Sn2PtS4Se2 [P3m1], Sb substituting for Se (next to 3 Pt), 12.5% Sb by PBE+D3(BJ) (remark: doubtful: the moment doesn't fit the electron count, so bands are partly filled on this k-mesh) => total spin magnetic moment of the cell 0.787 Bohr magnetons, max. atomic spin moment ms 0.116 Bohr magnetons
AlN5Sc4 (110) [C2/m], thickness t = 8.8 Å by PBEsol => conduction band minimum below the vacuum level 2.61 eV